With MACE-MPA-0 (machine-learned potential), we obtain for monoclinic Ir1 Pd1 Si2 (#11) a bulk elastic modulus of 165 GPa.
With rev-vdW-DF2, we obtain for trigonal Ba1 Br1 I1 (#156) a bulk elastic modulus of 12 GPa.
Calculations on rhombohedral Ge1 Si1 (#146) with DFT (PBE) yield a bulk elastic modulus of 67 GPa.
With PBE+D3(BJ), we obtain for trigonal Ga2 In2 S1 Se3 (#156) a bulk elastic modulus of 29 GPa.